{"formula": "tetragonal Zr3Pd4As4", "sg": "No. 121", "xc": "DFT-PBEsol", "volume [Å³ per atom]": 20}
{"formula": "Fr2Ga2Bi2O", "sg": "C2/m", "xc": "DFT-r2SCAN", "volume [Å³ per atom]": 34}
{"formula": "TaTiN2", "sg": "Cmc21", "case": "on the lattice of TaWN2", "xc": "DFT-PBEsol", "computed band gap [eV]": 0.0}
{"formula": "rhombohedral CaMgAsCl", "sg": "No. 166", "case": "external pressure of 3 GPa", "xc": "DD-r2SCANH", "computed smallest direct gap [eV]": 4.085}
{"formula": "orthorhombic Pd2GeSi", "sg": "No. 26", "xc": "DFT (LDA)", "volume [Å³ per atom]": 15}
{"formula": "Mg2SnO4", "sg": "Pbam", "xc": "HSE06+BSE", "refractive index at 589 nm with excitons": 1.894}
{"formula": "orthorhombic Ag2PbSe2Te", "sg": "No. 36", "xc": "DFT-PBEsol", "elastic Debye temperature [K]": 123.3}
{"formula": "monoclinic Ti2TaW5", "sg": "No. 12", "xc": "DFT-HSE06", "density of states within about 0.2 eV of the Fermi level [states/eV per atom]": 0.782}